According to rSCAN, tungsten monophosphide (WP) (P6̄m2, hexagonal) (remark: doubtful: it includes the strain energy of another functional's geometry) has a total-energy difference E − E_Pnma of -37.28 meV/atom.
At the r2SCAN meta-GGA level, YScO3 (P63/mmc) shows a total-energy difference E − E_Pnma of 21.34 meV/atom.
At the r2SCAN meta-GGA level, anatase-type ZrO2 (I41/amd) shows a total-energy difference E − E_Pnma of -40.85 meV/atom.
According to PBEsol+D3, Ni2In-type calcium dihydride (started as P63/mmc) has a total-energy difference E − E_Pnma of 36.25 meV/atom.
According to DFT (PBEsol), AgTeTl (P4/nmm, tetragonal) has a total-energy difference E − E_Pnma of 14.79 meV/atom.